{"formula": "CuSbAs2", "sg": "I-42d", "case": "+3% biaxial strain in the (001) plane, other dimensions held", "xc": "SevenNet-0 (machine-learned potential)", "strain energy per atom [meV per atom]": 12.74, "average in-plane stress (tensile positive) [GPa]": 2.529}
{"formula": "In", "sg": "I4/mmm", "case": "uniaxial strain ∥ [001]: +3%", "xc": "TM", "remark": "doubtful: the k-mesh, or the interpolation on it, may be too coarse", "strain energy per atom [meV per atom]": 4.254, "uniaxial stress σ (positive in tension) [GPa]": 1.349}
{"formula": "PtTi4S10", "sg": "C2/m", "case": "+2% (001) biaxial strain", "xc": "r2SCAN+rVV10", "strain energy per atom [meV per atom]": 6.999, "average in-plane stress (tensile positive) [GPa]": 3.038}
{"formula": "ZrHfSe2Te2", "sg": "P-3m1", "case": "+1% (0001) biaxial strain", "xc": "r2SCAN+D3(BJ)", "strain energy per atom [meV per atom]": 1.599, "average in-plane stress (tensile positive) [GPa]": 1.036}